Calculated properties

a-InGaZnO4 (low density, 5.24 g/cc), Ga atom (bonded to 4 O at 1.82 to 1.93 Å), pristine, quenched model 3 by HSE06 on r²SCAN geometries (remark: such values missed their lab check; a learned potential made the glass) → nuclear quadrupole coupling constant C_Q of ⁷¹Ga 25.4 MHz